Calculated properties

With MS-PBEl, we obtain for La1 Si4 Sr1 (#119) (remark: doubtful: it includes the strain energy of another functional's geometry) an E_form of -0.4 eV atom⁻¹.

Calculations on Ga2 Ge1 Se1 (#122) with r²SCAN yield an E_form of -0.4 eV atom⁻¹.

With r²SCAN, we obtain for Au2 Mg1 Sn1 (#225) an E_form of -0.3 eV atom⁻¹.

Calculations on Hf4Fe (I4/m) with r2SCAN+rVV10 (remark: doubtful: it includes the strain energy of another functional's geometry) yield an E_form of 0.0 eV atom⁻¹.

With vdW-DF2, we obtain for Cs2NaTiCl6 (Fm-3m) (remark: doubtful: it includes the strain energy of another functional's geometry) an E_form of -2.1 eV atom⁻¹.

With GGA-PBEsol, we obtain for Pd4 Si4 Sr1 (#87) an E_form of -0.7 eV atom⁻¹.

Calculations on ordered Ga0.75Al0.25P0.75Sb0.25 (#160) with MACE-MPA-0 (machine-learned potential) yield an E_form of -0.4 eV atom⁻¹.

With r²SCAN, we obtain for Br6 Cr1 Li1 Rb2 (#164) an E_form of -1.7 eV atom⁻¹.

Calculations on TiTaIn2 (P4/mmm) with GGA-PBEsol yield an E_form of 0.0 eV atom⁻¹.

Calculations on C2 Cu1 Na1 (#123) with HSE yield an E_form of 0.3 eV atom⁻¹.

Calculations on BaNiCu2 (R3m) with HSE (remark: doubtful: it includes the strain energy of another functional's geometry) yield an E_form of 0.0 eV atom⁻¹.

With r2SCAN-L, we obtain for Ag1 Mn4 Pd5 (#123) (remark: not the ground state; doubtful: it includes the strain energy of another functional's geometry) an E_form of -0.3 eV atom⁻¹.

With LAK, we obtain for Co1 Hf3 Si3 (#12) (remark: doubtful: it includes the strain energy of another functional's geometry) an E_form of -0.7 eV atom⁻¹.

With r²SCAN, we obtain for Pd3TeS2 (R32) an E_form of -0.3 eV atom⁻¹.

Calculations on Pb1 Te2 Zn1 (#160) with r2SCAN+D3(BJ) yield an E_form of -0.3 eV atom⁻¹.

With r²SCAN, we obtain for La8Sb2Te4SeS (C2/m) an E_form of -1.9 eV atom⁻¹.

With GGA-PBEsol, we obtain for Al1 P3 Sc2 (#21) an E_form of -0.7 eV atom⁻¹.

With GGA-PBEsol, we obtain for Ge1 Li2 Ra1 Se2 Te2 (#42) an E_form of -1.0 eV atom⁻¹.

Calculations on BeZn2Te3 (Imm2) with MS0 (remark: doubtful: it includes the strain energy of another functional's geometry) yield an E_form of -0.4 eV atom⁻¹.

Calculations on Ru2PtNiAl4 (R-3m) with r²SCAN yield an E_form of -0.9 eV atom⁻¹.

With r2SCAN+D4, we obtain for ordered Al2Te0.5S2.5 (#44) (remark: doubtful: it includes the strain energy of another functional's geometry) an E_form of -1.2 eV atom⁻¹.

With PET-OMAD-S (machine-learned potential), we obtain for Ag1 Cl4 Cu2 Li1 (#82) an E_form of -0.8 eV atom⁻¹.

With r²SCAN, we obtain for O6 Sb1 Sr1 V1 (#8) an E_form of -2.4 eV atom⁻¹.

With r2SCAN+D3(BJ), we obtain for Se1 Ta2 Te2 (#12) an E_form of -0.6 eV atom⁻¹.

Calculations on PdPtIn2F12 (C2/m) with rev-vdW-DF2 yield an E_form of -1.8 eV atom⁻¹.

With GGA-PBEsol, we obtain for I3 In1 Mn1 (#12) (remark: not the ground state) an E_form of -0.5 eV atom⁻¹.

Calculations on Hf2CSe MAX phase with r2SCAN+SOC (remark: doubtful: it includes the strain energy of another functional's geometry) yield an E_form of -1.3 eV atom⁻¹.

Calculations on Ga1 La2 Si3 (#69) with r²SCAN yield an E_form of -0.7 eV atom⁻¹.

Calculations on Cs2SiH6 (Fm-3m) with GGA-PBEsol yield an E_form of -0.3 eV atom⁻¹.

With r2SCAN-L, we obtain for Co1 Nb2 Rh1 (#123) (remark: doubtful: it includes the strain energy of another functional's geometry) an E_form of -0.2 eV atom⁻¹.

Calculations on Li2 Ra1 Se4 Sn1 (#121) with HSE yield an E_form of -1.3 eV atom⁻¹.

Calculations on Ag5 Cu1 La2 Sr1 (#38) with GGA-PBEsol yield an E_form of -0.2 eV atom⁻¹.